compound & space group & functional & result \\
\hline
Cs3AlSb2 & Ibam & r2SCAN+rVV10 shifted to the HSE06 gap & calculated onset energy in excess of the band gap E$_{g}$ 0.34 eV; direct-transition absorption onset at α = 10 × 10⁴ cm⁻¹ 1.99 eV; direct contribution to the absorption coefficient at 589 nm 16 per μm; theoretical maximum power conversion efficiency of a 0.5 μm thick solar cell from direct absorption 22.9 % \\
Zr$_{3}$Ta$_{4}$ & I4/mmm & DFT-r2SCAN & interband imaginary permittivity ε″ at 3 eV 13; interband imaginary permittivity ε″ at 5 eV 16 \\
Ta$_{2}$V$_{3}$Mn & R$\bar{3}$m & DFT-r2SCAN & Ta-5d N(E$_{F}$) per eV per Ta atom 0.23; V-3d N(E$_{F}$) per eV per V atom 0.41; Mn-3d N(E$_{F}$) per eV per Mn atom 0.39 \\
LaNi$_{2}$SbN & Cmcm & DFT-r2SCAN & formation energy from the elements -0.72 eV per atom \\
C$_{14}$H$_{8}$ClCrHgNO$_{3}$ & P2$_{1}$ & r2SCAN+rVV10 & formation energy from the elements -0.18 eV per atom \\
MgCoSnF$_{6}$ & P312 & r2SCAN+U & bulk-to-shear modulus ratio 3.01; longitudinal elastic wave velocity (v$_{l}$) 5.12 km s⁻¹; shear wave velocity 2.46 km s⁻¹; average sound velocity 2.76 km s⁻¹; Debye temperature T$_{D}$ 342 K; minimum lattice thermal conductivity 0.97 W/(m·K) \\
Na$_{2}$HgAuBr$_{6}$ & P1 & r2SCAN+rVV10 & number of 5d electrons per mercury atom in filled states 9.9; occupied Hg 5d band center relative to the valence band maximum -6.76 eV; number of 5d electrons per gold atom in filled states 9.4; occupied Au 5d band center relative to the valence band maximum -3.53 eV; number of 4p electrons per bromine atom in filled states 5.5; occupied Br 4p band center relative to the valence band maximum -2.53 eV \\
Zn(AsF$_{6}$)$_{2}$ (zinc hexafluoroarsenate) & P$\bar{1}$ & r2SCAN+rVV10 & electron effective mass at 13° from the normal to the ac plane 0.64 m_0; conduction-band effective mass at 2° from the a axis 0.74 m_0; electron effective mass along a direction 4° from the reciprocal axis c* 0.99 m_0 \\
GdNi$_{2}$O$_{4}$ & C2/c & r2SCAN+U & largest local spin moment inside an integration sphere 6.87 Bohr magnetons; average spin splitting in the highest 1 eV of occupied states 0.050 eV; avg. spin splitting (CBM to CBM + 1 eV) 0.035 eV; min E(other magnetic orders) − min E(altermagnetic orders) 3.8 meV per magnetic atom \\
TiNbCrMn & F$\bar{4}$3m & DFT-r2SCAN & local magnetic moment on Ti -0.51 Bohr magnetons; local magnetic moment on Nb -0.48 Bohr magnetons; local magnetic moment on Cr 1.73 Bohr magnetons; local magnetic moment on Mn 1.18 Bohr magnetons \\
PaPtBe & P6$_{3}$/mmc & DFT-r2SCAN & formation energy from the elements -0.71 eV per atom \\
HfTa$_{3}$V$_{8}$ & P3m1 & DFT-r2SCAN & mean atoms-in-molecules (AIM) basin volume for Hf 14.9 Å3; mean atoms-in-molecules (AIM) basin volume for Ta 18.7 Å3; mean atoms-in-molecules (AIM) basin volume for V 13.9 Å3 \\
GaNbS$_{2}$ & P$\bar{6}$m2 & DFT-r2SCAN & reflectance at 450 nm 45 %; reflectance at 550 nm 46 %; reflectance at 633 nm 45 %; reflectance at 650 nm 45 % \\
Rh$_{2}$AuGa & P4/mmm & DFT-r2SCAN & wavelength of the dip in R(λ) 630 nm; reflectivity at the dip wavelength 55 % \\
Hg$_{3}$ZrS$_{2}$F$_{6}$ & P$\bar{3}$m1 & DFT-r2SCAN & electron band mass 0.77 m_0 \\
MnPdTe$_{3}$ & Pm & r2SCAN+rVV10 & number of 3d electrons per manganese atom in filled states 5.5; occupied Mn 3d band center relative to the Fermi level -3.26 eV; number of 4d electrons per palladium atom in filled states 9.2; occupied Pd 4d band center relative to the Fermi level -3.41 eV; number of 5s electrons per tellurium atom in filled states 1.9; occupied Te 5s band center relative to the Fermi level -11.46 eV \\
Sn5AsP4 & Immm & DFT-r2SCAN & atomic volume 21.9 Å³ per atom \\
ordered BaIn$_{1.5}$Ga$_{0.5}$ & Cm & DFT-r2SCAN & stiffness coefficient c$_{11}$ 75.0 GPa; stiffness coefficient c$_{12}$ 21.5 GPa; stiffness coefficient c$_{13}$ 12.1 GPa; stiffness coefficient c$_{22}$ 66.9 GPa; stiffness coefficient c$_{23}$ 17.3 GPa; stiffness coefficient c$_{33}$ 74.3 GPa \\
YAgAs$_{2}$ & P4/nmm & DFT-r2SCAN & mean Bader effective charge Q$_{B}$ of Y 1.78 e; mean Bader effective charge Q$_{B}$ of Ag 0.02 e; mean Bader effective charge Q$_{B}$ of As -0.90 e \\
ScRhP & P2$_{1}$/m & DFT-r2SCAN & atomic volume 15.1 Å³ per atom \\
CsPb$_{2}$F$_{7}$ & Cmmm & DFT-r2SCAN & small-sphere absorption in water over the 400–700 nm range 1.5 μm²/μm³; small-sphere absorption in water over the 700–1350 nm range 30 μm²/μm³ \\
Ru$_{3}$Rh$_{3}$Pt & P6$_{3}$/m & DFT-r2SCAN & small-sphere absorption in water over the 400–700 nm range 6.3 μm²/μm³; small-sphere absorption in water over the 700–1350 nm range 2.1 μm²/μm³ \\
BaRu$_{2}$O$_{6}$ & Pbam & DFT-r2SCAN & avg. spin mag. moment per Ru (own + induced) 2.24 Bohr magnetons \\
Rb$_{2}$CrF$_{5}$ & Pnma & r2SCAN+U shifted to the HSE06 gap & direct-transition absorption onset at α = 1 × 10⁴ cm⁻¹ 6.27 eV; calculated onset energy in excess of the band gap E$_{g}$ 0.52 eV; direct-transition absorption onset at α = 10 × 10⁴ cm⁻¹ 6.90 eV; direct contribution to the absorption coefficient at 589 nm 0.00 per μm; theoretical maximum power conversion efficiency of a 0.5 μm thick solar cell from direct absorption 0.0 % \\